DFT results

Task: estimate the DFT (r2SCAN) result for LuRhAl (Pnma).
Answer: EFG Vzz (Al) -1.40 ×10²¹ V/m², asymmetry parameter of the electric field gradient at Al 0.25, unsigned quadrupole coupling constant (QCC) of Al 4.98 MHz and highest pure quadrupole resonance frequency of aluminum 1.47 MHz

Task: estimate the r²SCAN+rVV10 shifted to the HSE06 gap result for orthorhombic cesium nickel telluride (Cs2Ni3Te4) (Fmmm).
Answer: refractive index in the long-wavelength limit 2.78, high-frequency dielectric constant 7.75, refractive index at a wavelength of 589 nm 3.68, birefringence Δn at long wavelengths 0.156, optical birefringence at 589 nm 0.394 and E_onset (direct absorption, α = 1/μm) 2.02 eV

Q: What does DFT (r2SCAN) give for CoNi (Pmma)?
A: The reflectance (λ = 450 nm) is 67 %, the reflectance (λ = 550 nm) is 70 %, the reflectance (λ = 633 nm) is 71 % and the reflectance (λ = 650 nm) is 71 %.

Task: estimate the DFT (r2SCAN) result for cubic iron nickel nitride (Fe3Ni2N) (P4_132).
Answer: formation enthalpy -0.07 eV per atom

Q: What does r²SCAN+rVV10 shifted to the HSE06 gap give for tetragonal Rb2OsO2Br4 (I4/mmm)?
A: The n⊥c (λ = 589 nm) is 2.02 and the refractive index at 589 nm for light polarized along c is 2.12.

Task: estimate the r²SCAN+rVV10 result for the 121Sb Mössbauer resonance in tetragonal SbICl8 (P4_1).
Answer: Sb Mössbauer shift δ (w.r.t. InSb) 4.43 mm/s, Sb quadrupole coupling constant 2.96 mm/s, EFG Vzz (Sb) -6.74 ×10²¹ V/m² and asymmetry parameter of the electric field gradient at Sb 0.42

Task: estimate the r²SCAN+rVV10 shifted to the HSE06 gap result for triclinic thallium uranium bromide (Tl2UBr6) (P-1).
Answer: E_onset (direct absorption, α = 1/μm) 3.05 eV, calculated energy difference ΔE (absorption onset minus band gap) 0.10 eV, E_onset (direct absorption, α = 10/μm) 5.07 eV, 589 nm absorption coefficient due to k-conserving transitions 0.00 per μm and ideal solar cell efficiency for a 0.5 μm thick absorber with direct absorption only 0.9 %

Q: What does DFT (r2SCAN) give for LaMg6Cu6 (Immm)?
A: The N(EF) is 0.48 per eV per atom.

Q: What does DFT (r2SCAN) give for SrMg4ZnIn2 (R-3m)?
A: The interband ε2 at 3 eV is 7.3 and the interband ε2 at 5 eV is 1.7.

Q: What does r²SCAN+rVV10 give for monoclinic cerium americium phosphide (Ce5AmP6) (C2/m)?
A: The Ce–P nearest-neighbor distance is 2.93 Å and the Am–P nearest-neighbor distance is 2.94 Å.

Task: estimate the DFT (r2SCAN) result for La2Ce3AcN6 (C2/m).
Answer: N 2p projected DOS at the Fermi level (states/eV per N atom) 0.032

Task: estimate the DFT (r2SCAN) result for monoclinic Rh3PtSn4 intermetallic (Pm).
Answer: Rh 4d electron count per atom (filled states) 8.5, occupied Rh 4d band centre relative to EF -2.43 eV, Pt 5d electron count per atom (filled states) 9.0, occupied Pt 5d band centre relative to EF -3.66 eV, Sn 5s electron count per atom (filled states) 1.4 and occupied Sn 5s band centre relative to EF -7.67 eV